rSCAN run on tetragonal nitrogen (N) (space group P4₂/mnm, no. 136) (remark: doubtful) finished: hole eff. mass (directional harmonic avg.) = 4.575 m0